[DFT (PBEsol)] L21 Co₂MnGa, -2.4% axial strain in the [110] direction: density of states within about 0.2 eV of the Fermi level = 0.549 states/eV per atom, mean Fermi velocity = 1.880 10⁵ m/s, spin polarisation near the Fermi level = 76.09 %, largest spin moment on one atom = 2.643 μB, magnetocrystalline anisotropy (positive for an easy axis) = -0.013 meV/atom, magnetocrystalline anisotropy per volume (positive for an easy axis) = -0.185 MJ/m³; vs measured: unstrained Co2MnGa (L21, Fm-3m): ordered moment 3 μB (for Mn)
[hybrid DFT (HSE06)] CaYFe2O5 in P4/mmm: density of states within about 0.2 eV of the Fermi level = 0.023 states/eV per atom, spin polarisation near the Fermi level = -100 %, shear modulus (Hill average) = 61.95 GPa, Young's modulus (Hill average) = 163.3 GPa, elastic constant C11 = 299.2 GPa, elastic constant C12 = 177.9 GPa
[AM05+SOC] NbRuCoIr in F-43m: density of states within about 0.2 eV of the Fermi level = 1.889 states/eV per atom, largest spin moment on one atom = 1.015 μB, largest orbital moment on one atom, in size = 0.095 μB
[TPSS] Ir₂Si in I4/mmm, at the lattice parameters of Pt₂Si: density of states within about 0.2 eV of the Fermi level = 0.832 states/eV per atom, mean Fermi velocity = 6.411 10⁵ m/s
[r²SCAN+D3(BJ)] RhO2 in R-3m, on the lattice of CoO2: density of states within about 0.2 eV of the Fermi level = 0.440 states/eV per atom, mean Fermi velocity = 1.366 10⁵ m/s, spin polarisation near the Fermi level = -75.35 %, largest spin moment on one atom = 0.642 μB
[DFT (LDA)] TaRhCoPt in Pmmm, -1% axial strain in the [001] direction: density of states within about 0.2 eV of the Fermi level = 0.729 states/eV per atom, mean Fermi velocity = 2.929 10⁵ m/s, spin polarisation near the Fermi level = -1.45 %, largest spin moment on one atom = 0.232 μB, energy relative to the unstrained cell = 1.390 meV/atom, uniaxial stress, positive in tension = -3.156 GPa
[rev-vdW-DF2] Hf₄CrN₅ in R3̄m: density of states within about 0.2 eV of the Fermi level = 0.299 states/eV per atom, spin polarisation near the Fermi level = -22.48 %, largest spin moment on one atom = 2.090 μB
[DFT (PBEsol)] BaZnCd₆ in P4/mmm, ε_biax = -1% in the (110) plane: density of states within about 0.2 eV of the Fermi level = 0.473 states/eV per atom, energy relative to the unstrained cell = 0.797 meV/atom, mean in-plane stress, positive in tension = -0.602 GPa
[SG4] AuCd₅Ga₄ in R3̄m: density of states within about 0.2 eV of the Fermi level = 0.325 states/eV per atom
[DFT (PBEsol)] rock-salt ScN in Fm-3m, +1% biaxial strain in the (001) plane, other dimensions held: density of states within about 0.2 eV of the Fermi level = 0.029 states/eV per atom, energy relative to the unstrained cell = 3.353 meV/atom, mean in-plane stress, positive in tension = 4.991 GPa
[HSE12+SOC] Mo4C3 in R-3m: density of states within about 0.2 eV of the Fermi level = 0.323 states/eV per atom
[WC] Cu5Pt3 in P4/mmm: density of states within about 0.2 eV of the Fermi level = 0.612 states/eV per atom
[DFT (PBEsol)] CoAgRu₆ in P2/m: density of states within about 0.2 eV of the Fermi level = 1.100 states/eV per atom, spin polarisation near the Fermi level = -16.22 %, shear modulus (Hill average) = 150.4 GPa, Young's modulus (Hill average) = 381.9 GPa, largest spin moment on one atom = 1.468 μB, Poisson's ratio (Hill average) = 0.269
[hybrid DFT (HSE06)] molybdenum diphosphide in Cmc2₁: density of states within about 0.2 eV of the Fermi level = 0.116 states/eV per atom
[rev-vdW-DF2] copper peroxide in Cmcm: density of states within about 0.2 eV of the Fermi level = 1.002 states/eV per atom
[TM] RuPt₂Ni₂Ga₅ in P4mm, at the lattice parameters of RuPt₂Ni₂Al₅: density of states within about 0.2 eV of the Fermi level = 0.376 states/eV per atom